Crystal  System  Theory  Remark  Shortest Ti–Se bond length, q = +4 [Å]  Shortest Ti–Se bond length, q = +3 [Å]  Shortest Ti–Se bond length, q = +2 [Å]  Shortest Ti–Se bond length, q = -1 [Å]
antimonselite (Sb2Se3)  Ti in an interstitial position  DD-RSH-CAM  this charge state isn't settled  2.38  2.46  2.58  2.40